DFT-r2SCAN gives TiV₂W (Immm, orthorhombic) (-3% (100) biaxial strain, out-of-plane dimension fixed) a density of electronic states g(E) within roughly 0.2 eV on either side of the Fermi level of 1.253 states/eV per atom, a Fermi-surface average of vF of 3.355 10⁵ m/s, a strain-induced change in total energy of 37.76 meV per atom and a mean in-plane stress σ∥ (positive = tensile) of -14.56 GPa.